revPBE run on CdGeAs₂ (Aem2, no. 39) (remark: doubtful: it includes the strain energy of another functional's geometry) finished: energy relative to the ordered I4̄2d structure = 28.35 meV per atom
PBE+D3 run on In2PAs (Ama2) (remark: doubtful: it includes the strain energy of another functional's geometry) finished: energy relative to the ordered I4̄2d structure = 3.409 meV per atom
PBE run on AgInS₂ (silver indium sulfide) (Aem2, no. 39) (remark: doubtful: it includes the strain energy of another functional's geometry) finished: energy relative to the ordered I4̄2d structure = 37.54 meV per atom
PBEsol run on CuInSe₂ (copper indium selenide) (Pmm2, no. 25) finished: energy relative to the ordered I4̄2d structure = 1.623 meV per atom
PBE run on ZnSiP₂ (Pmn2₁, no. 31) finished: energy relative to the ordered I4̄2d structure = 76.10 meV per atom